Simulation summary

alpha-Al2O3 [R-3c], Cl on O's site next to F on O's site, charge +1, spin 1/2, about C1 symmetry, nucleus: Cl with 4 Al at 2.17 to 2.30 Å, part of the defect, 3.86 Å from the atom with the most spin / DD-PBE0 on HSE06 geometries (remark: this charge is never the stable one; the isotropic part lacks core polarization) / a_iso(³⁵Cl): 36.7 MHz / A_aniso(³⁵Cl) (A∥ = A_iso + 2A_aniso): 1.35 MHz